First-principles data

HSE06 with spin-orbit coupling predicts that orthorhombic K2 Pd1 Se10 in Pbam (r2SCAN+rVV10 optimized structure) has a computed lowest direct bandgap of 1.61 eV.